First-principles data

HgCd2SSe2 (space group Cm)
functional: TASK
mean electron effective mass: 0.12 electron masses

MgGeO3 (space group P2_1/m), +1.5% uniaxial strain along [010]
functional: r2SCAN+D3(BJ)
mean electron effective mass: 0.38 electron masses

ordered Si0.5Ge0.5C (space group P3m1), at 2 GPa
functional: r2SCAN meta-GGA
mean electron effective mass: 0.38 electron masses

dehydroxylated pyrophyllite (Al2Si4O11)
functional: HSE06+D3
mean electron effective mass: 0.51 electron masses